First-principles data

When the recoil ejection of Cl from the surface of bare p(2×2) buckled-dimer (100) surface of silicon modified by adding 1.7 chlorine atoms per square nanometer (one trajectory with 5.063 eV imparted along the outward normal to the topmost atom, Cl, held to the surface by 1 Cl-Si bond, 1.18 nm² surface cell at 0 K) is calculated with r2SCAN molecular dynamics, the magnetic moment within the Cl's atomic spheres (at 10.15 fs) is 0.00 μB, the magnetic moment within the Cl's atomic spheres (at 22.47 fs) is 0.00 μB, the magnetic moment within the Cl's atomic spheres (at 37.7 fs) is 0.00 μB, the magnetic moment within the Cl's atomic spheres (at 57.33 fs) is 0.35 μB and the magnetic moment within the Cl's atomic spheres (at 80.94 fs) is 0.45 μB.